Simulation summary

crystal, space group, theory, transverse speed of sound in a polycrystal [km/s], elastic Debye temperature [K]
YNbO4, P2/c, GGA-PBEsol, 3.514, 510.9
Ba₄YLu₃O₁₀, C2, GGA-PBEsol, 2.552, 326.0